Crystal	Case	Method	Remark	Result
gaseous BMe2(NSi2H6)	name: (disilylamino)dimethylborane	ωB97M-V//ωB97X-D3(BJ)	-	IP_vert 10.00 eV
gaseous Ru(OMe)3	name: trimethoxoruthenium	r²SCAN-D4//ωB97X-D3(BJ)	not checked against measurements	IP_vert 7.44 eV; adiabatic ionization energy 7.22 eV; electron affinity at the fixed neutral geometry 0.62 eV
gaseous SnMeEt	name: ethyl(methyl)tin	ωB97M-V//ωB97X-D3(BJ)	not checked against measurements	IP_vert 7.82 eV; adiabatic ionization energy 7.50 eV; electron affinity at the fixed neutral geometry 0.67 eV; electron affinity (adiabatic) 0.75 eV; vertical detachment energy (VDE) of the anion 0.79 eV
gaseous SnI	name: tin monoiodide	B2GP-PLYP-D3(BJ)//ωB97X-D3(BJ)	not checked against measurements	IP_vert 6.94 eV; adiabatic ionization energy 6.94 eV; electron affinity (adiabatic) 1.44 eV
gaseous HCOCl	name: formyl chloride	CCSD(T)//ωB97X-D3(BJ)	-	IP_vert 11.69 eV; adiabatic ionization energy 11.46 eV
gaseous SiFCl2Br	name: bromodichlorofluorosilane	PBE0-D3(BJ)//ωB97X-D3(BJ)	-	IP_vert 11.17 eV; adiabatic ionization energy 10.88 eV
gaseous MoSF3	name: trifluorosulfidomolybdenum	CCSD(T)//ωB97X-D3(BJ)	not checked against measurements	IP_vert 8.76 eV; adiabatic ionization energy 8.47 eV; electron affinity at the fixed neutral geometry 1.93 eV; electron affinity (adiabatic) 2.57 eV; vertical detachment energy (VDE) of the anion 2.97 eV
gaseous [InBr3]2	name: indium tribromide dimer	r²SCAN-D4//ωB97X-D3(BJ)	not checked against measurements	IP_vert 9.66 eV; adiabatic IP (cation undergoes rearrangement) 9.53 eV; electron affinity at the fixed neutral geometry 1.66 eV; electron affinity (adiabatic) 2.84 eV; vertical detachment energy (VDE) of the anion 4.08 eV
gaseous ClO3F	name: fluorotrioxochlorine	B2GP-PLYP-D3(BJ)//ωB97X-D3(BJ)	not checked against measurements	IP_vert 13.11 eV; adiabatic ionization energy 13.02 eV; electron affinity (adiabatic) 2.66 eV; vertical detachment energy (VDE) of the anion 4.99 eV
gaseous Rh(allyl)(CO)2	name: (allyl)dicarbonylrhodium	r²SCAN-D4//ωB97X-D3(BJ)	not checked against measurements	IP_vert 8.16 eV; adiabatic ionization energy 8.06 eV; electron affinity (adiabatic) 0.60 eV; vertical detachment energy (VDE) of the anion 1.16 eV
gaseous AlHI2	name: hydridodiiodoaluminium	CCSD(T)//ωB97X-D3(BJ)	-	IP_vert 9.71 eV; adiabatic ionization energy 9.42 eV
gaseous Sn(allyl)Me3	name: (allyl)trimethyltin	PBE0-D3(BJ)//ωB97X-D3(BJ)	not checked against measurements	IP_vert 8.22 eV; adiabatic ionization energy 7.45 eV
gaseous Nb(OEt)5	name: pentaethoxoniobium	B2GP-PLYP-D3(BJ)//ωB97X-D3(BJ)	not checked against measurements	IP_vert 9.49 eV; adiabatic ionization energy 8.00 eV; electron affinity (adiabatic) 0.43 eV; vertical detachment energy (VDE) of the anion 1.05 eV
gaseous SiCpH2	name: (cyclopentadienyl)dihydridosilicon	CCSD(T)//ωB97X-D3(BJ)	not checked against measurements	IP_vert 7.59 eV; adiabatic ionization energy 6.16 eV; electron affinity at the fixed neutral geometry 0.91 eV; adiabatic EA with rearrangement of the anion 1.61 eV; vertical detachment energy of the isomerized anion 2.35 eV
gaseous Cu(OMe)	name: methoxocopper	PBE0-D3(BJ)//ωB97X-D3(BJ)	not checked against measurements	IP_vert 8.37 eV; adiabatic ionization energy 8.21 eV; electron affinity at the fixed neutral geometry 1.04 eV; electron affinity (adiabatic) 1.11 eV; vertical detachment energy (VDE) of the anion 1.19 eV
gaseous HfF2(OH)2	name: difluorodihydroxohafnium	ωB97M-V//ωB97X-D3(BJ)	not checked against measurements	IP_vert 12.20 eV; adiabatic ionization energy 11.44 eV
gaseous SI2	name: sulfur diiodide	CCSD(T)//ωB97X-D3(BJ)	not checked against measurements	IP_vert 8.69 eV; electron affinity at the fixed neutral geometry 1.28 eV; electron affinity (adiabatic) 2.16 eV; vertical detachment energy (VDE) of the anion 2.77 eV
gaseous TeO3	name: tellurium trioxide	CCSD(T)//ωB97X-D3(BJ)	not checked against measurements	IP_vert 12.44 eV; electron affinity at the fixed neutral geometry 2.37 eV; vertical detachment energy (VDE) of the anion 4.48 eV
gaseous GaCl2(SMe)	name: dichloro(methanethiolato)gallium	B2GP-PLYP-D3(BJ)//ωB97X-D3(BJ)	not checked against measurements	IP_vert 9.78 eV; adiabatic ionization energy 9.36 eV; electron affinity at the fixed neutral geometry 0.08 eV; electron affinity (adiabatic) 1.45 eV; vertical detachment energy (VDE) of the anion 2.64 eV
gaseous Mo(O2CH)	name: (formato)molybdenum	CCSD(T)//ωB97X-D3(BJ)	not checked against measurements	IP_vert 7.57 eV; adiabatic ionization energy 6.74 eV; electron affinity at the fixed neutral geometry 0.79 eV
gaseous Ru(EtCp)Me	name: (ethylcyclopentadienyl)(methyl)ruthenium	PBE0-D3(BJ)//ωB97X-D3(BJ)	not checked against measurements	IP_vert 6.96 eV; adiabatic ionization energy 6.66 eV; electron affinity at the fixed neutral geometry 0.16 eV
gaseous ScCl3	name: scandium trichloride	CCSD(T)//ωB97X-D3(BJ)	not checked against measurements	IP_vert 11.76 eV; adiabatic ionization energy 11.06 eV; electron affinity at the fixed neutral geometry 1.54 eV; electron affinity (adiabatic) 1.75 eV; vertical detachment energy (VDE) of the anion 2.05 eV
gaseous AlMe(O2CH)	name: (formato)(methyl)aluminium	r²SCAN-D4//ωB97X-D3(BJ)	not checked against measurements	IP_vert 7.48 eV; adiabatic ionization energy 6.46 eV; electron affinity at the fixed neutral geometry 0.46 eV; adiabatic EA with rearrangement of the anion 0.91 eV; vertical detachment energy of the isomerized anion 1.90 eV
gaseous GaH3(CO)	name: carbonyltrihydridogallium	r²SCAN-D4//ωB97X-D3(BJ)	not checked against measurements	IP_vert 10.55 eV; adiabatic ionization energy 9.64 eV; electron affinity (adiabatic) 0.81 eV; vertical detachment energy (VDE) of the anion 1.63 eV